1. monoclinic Sn3TeSe3 (space group P2_1/m, monoclinic), (001)-oriented surface, t_film = 11.6 Å: DFT (LDA) (remark: doubtful) electronic DOS in a window of about ±0.2 eV centered on the Fermi energy 0.486 states/eV per atom